Simulation summary

r2SCAN+rVV10 gives single Nb adatom on a defect-free, free-standing h-BN monolayer (remark: not checked against measurements; assumes that the spin changes freely) a penetration barrier through the sheet from the landing site of 4.97 eV.
r2SCAN+rVV10 gives lone silver atom on a free-standing one-layer GaS membrane with one missing S atom in the top face (remark: not checked against measurements) an E_a for penetration of the sheet from above, from the landing site of 2.27 eV and an E_b(bottom→top) through the sheet, referenced to the landing site of 1.20 eV.